## YAlO3 in Imma, -1.5% uniaxial strain along [100]
DFT (PBEsol) results
electron effective mass m*: 0.79 m₀